Calculated properties

## Be2GaAlSbAsTe2 (P21)
r²SCAN+rVV10 results
magnetic moment: 0.0 μ_B/atom

## SiTeSe (I212121)
r²SCAN+rVV10 results
magnetic moment: 0.0 μ_B/atom

## Cs3MgCl5 (I4/mcm)
r²SCAN+rVV10 results
magnetic moment: 0.0 μ_B/atom

## Zr-Ir compound ZrIr (Pmma)
r²SCAN results
magnetic moment: 0.0 μ_B/atom

## BiSc3(BO3)4 (R3)
r²SCAN results
magnetic moment: 0.0 μ_B/atom

## scandium niobium oxide (ScNb2O6) (P21/c)
r²SCAN results
remark: the magnetic order is undecided
magnetic moment: 0.1 μ_B/atom

## Th3AsN3 (P42/mnm)
r²SCAN results
magnetic moment: 0.0 μ_B/atom

## Y-Pt compound Y5Pt3 (I4/mcm)
r²SCAN results
magnetic moment: 0.0 μ_B/atom

## Cs-Ba-Ag-Au compound Cs2Ba4Ag2Au21 (R-3m)
r²SCAN+rVV10 results
magnetic moment: 0.0 μ_B/atom

## Ca12Hf5GeO24 (P-1)
r²SCAN results
magnetic moment: 0.0 μ_B/atom

## ScZrHgB3 (P-3m1)
r²SCAN results
magnetic moment: 0.0 μ_B/atom

## Rh-Au-Ga compound RhAuGa3 (P3m1)
r²SCAN results
magnetic moment: 0.0 μ_B/atom

## Y2In12Sn10PTe23 (Imm2)
r²SCAN+rVV10 results
magnetic moment: 0.0 μ_B/atom

## ScSiTe (P4/nmm)
r²SCAN+rVV10 results
magnetic moment: 0.0 μ_B/atom

## Sc17Zr18Mo (P312)
GGA-PBEsol results
magnetic moment: 0.0 μ_B/atom

## Sr5CuO3(O2)3 (P2/m)
r²SCAN+U+rVV10 results
magnetic moment: 0.0 μ_B/atom